crystal & space group & theory & result \\
\hline
ScHf3O6 & Cmm2 & r2SCAN & total magnetic moment per atom 0.0 μB/atom \\
Cu5Ge2 & R-3m & r2SCAN & calculated E_gap 0.0 eV \\